Simulation summary

Within HSE06, InGa₃P₂Sb₂ (space group No. 35) is found to have a calculated E_gap of 0.53 eV.
Within HSE06, AlAsSSe3 (space group P1) (+0.8% uniaxial strain along [010]) is found to have a calculated E_gap of 1.98 eV.